Computed values

rev-vdW-DF2 gives an ordered monolayer of the sulfonic acid C18H38O3S (R-SO3H → RSO3* + ½ H2, R = octadecyl) on bare Co(0001) (4.76 molecules per nm², 1 per cell) (remark: this kind of calculation missed its lab check) a ML thickness (top atom of uncoated substrate to top atom of film, leaving out H) of 21.6 angstrom.
RPBE//rev-vdW-DF2 predicts that SiHCl₃ on Co/Si-terminated CoSi(100) in the presence of preadsorbed oxygen (7.7 × 10¹⁴ atoms/cm²) (surface cell area 1.17 nm²) (remark: the same calculation in rev-vdW-DF2 missed its lab check on clean surfaces; the surface itself rearranges; the layer rearranges into a lower form than its reference; an adsorbed state may be short-lived; it may split as it lands; the layer has a lower arrangement that the search missed) has a chemisorption or physisorption energy (negative if bound) of 0.14 eV.
DD-r2SCAN predicts that an O vacancy defect neighboring P replacing Si in quartz (silica) (P3₂21, #154) (spin state with total moment 1 μB for defect charge +2 and 0 μB for defect charge +1, metastable form of the defect at charge +1) has a transition level ε(2+/+) measured from the VBM of 3.66 eV and a transition level ε(2+/+) measured down from the CBM of 6.92 eV.
r²SCAN gives an O atom (neighbours Zn at 1.90 Å (which has 4 O), In at 2.02 Å (4 O), In at 2.18 Å (6 O); 2.43 Å from the defect) at interstitial H (charge 0; as H on metal; nearest metals Zn at 1.8 Å, In at 2.4 Å, Zn at 2.6 Å, In at 2.7 Å and Zn at 2.8 Å) in a-InGaZnO₄ at a low density of 5.24 g/cm³ (remark: a learned potential made the glass; the structure isn't a minimum in HSE06; this form is never the stable one in HSE06) a site-projected s spin magnetisation (PAW sphere) of 0.003 electrons and a l = 1 projected spin population in the atom's PAW augmentation sphere of 0.150 electrons.
r2SCAN-D4//ωB97X-D3(BJ) gives the gas-phase oxidative addition Pt(acac)2 + HCl → PtH(acac)2Cl (acac: acetylacetonate) (remark: the same calculation in ωB97M-V missed its lab check on activation energies; a far lower saddle may exist) a ΔH‡(298 K) relative to separated reactants on the singlet surface of 238.6 kJ/mol.
RPBE//rev-vdW-DF2 gives the reaction acac* + N2H4* → Hacac* + NH2NH* on Ir(111) (Hacac: acetylacetone (enol), acac: acetylacetonate) an Ea relative to separately adsorbed reactants of 0.39 eV.
PBE0-D3(BJ)//ωB97X-D3(BJ) gives the gas-phase dissociative electron attachment e⁻ + SiMe3(NHtBu) → SiMe2(NHtBu)⁻ + CH3 (remark: not checked against measurements) a 0 K thermochemical limit for the reaction of 3.00 eV.
r²SCAN predicts that a Zn atom (bonded to 4 O; 3.58 Å from the defect) at an O vacancy (charge 0; the missing O was bonded to 1 In, 1 Ga and 1 Zn; nearest metals Ga at 1.4 Å, In at 1.8 Å, Zn at 2.5 Å, In at 3.5 Å and In at 3.5 Å) in a-InGaZnO (In:Ga:Zn = 1:1:4) (remark: such values missed their lab check; a learned potential made the glass) has a nuclear quadrupole coupling constant C_Q of ⁶⁷Zn of 24.8 MHz and an electric-field-gradient (EFG) asymmetry η of 0.55.
one-shot HSE06 on r2SCAN+rVV10 orbitals and geometries predicts that an unsupported (100) nanosheet comprising 12 cationic layers of antipolar Pbca-HfO₂ (indices based on a 10.0 × 5.2 × 5.0 Å unit cell, bare surfaces) (remark: not checked against measurements; the k-mesh can miss a band edge) has an E_vac − E_VBM averaged over both surfaces of 8.19 eV, an E_vac − E_CBM averaged over both faces of 2.69 eV and a calculated E_gap (counting any surface states) of 5.51 eV.
PBEsol + Boltzmann transport with a constant mean free path predicts that YIr3B2 (P6/mmm) (r2SCAN structure) (remark: the same calculation in r2SCAN missed its lab check; so anisotropic that a polycrystal's value can lie far from the mean) has an ordinary low-field Hall coefficient RH for B ∥ a at 295 K (negative for electrons) of 1.19 ×10⁻¹⁰ m³/C, a normal Hall coefficient at 295 K in a weak magnetic field parallel to c (negative for n-type conduction) of -6.07 ×10⁻¹⁰ m³/C and a low-field ordinary Hall constant at 295 K, averaged over field directions (positive if hole-like) of -1.23 ×10⁻¹⁰ m³/C.
rev-vdW-DF2 gives the band of the rock of SiH3 bonded to Si (mixed with the rock of SiH2 bonded to two Si; 2 modes per cell) at the reacting site before the step Si2H5* → SiH* + SiH4(g) (at two bonded surface atoms (Si-Si2H5 and Si-H)) on H-terminated Si(110) (apart from the reaction site) (cell area 1.3 nm²) (remark: not checked against measurements) an absolute IR intensity A per cell (E-field perpendicular to the surface) of 15 km/mol.
harmonic transition-state theory on optB88-vdW//rev-vdW-DF2 predicts that the reaction Ru(EtCp)2* → Ru(EtCp)* + (EtCp)* on Ru/Si-terminated CsCl-type RuSi(110) (remark: the same calculation in rev-vdW-DF2 missed its lab check on barriers; the saddle is mainly another motion than the bond's breaking) has a log10 of the forward rate constant in s⁻¹ at 200 °C of -7.6, a log10 of the forward rate constant in s⁻¹ at 300 °C of -4.0, a log10 of the forward rate constant in s⁻¹ at 400 °C of -1.4, a log10 of the reverse rate coefficient in s⁻¹ per surface site at 300 °C, for unit coverages of the reacting species of -10.1 and a reactive sticking coefficient at 300 °C (log10) of -12.8.